Computed values

Crystal & Symmetry & Functional & Volume [Å³ per atom] \\
\hline
Mg$_4$RhAg$_3$ & Im-3m, #229 & r2SCAN meta-GGA & 17.0 \\